reaction N2H4* → 2 NH2* on Ru(10-15) precovered with 1.8 PhEt per nm², 1.69 nm² cell, PhEt: ethylbenzene | harmonic transition-state theory on optB88-vdW//rev-vdW-DF2 (remark: the same calculation in rev-vdW-DF2 missed its lab check on clean surfaces' barriers; any barrier to entering the layer is left out) | log10 γ (reaction probability per gas-phase collision with the surface, no blocking by the layer, 300 °C): 0.0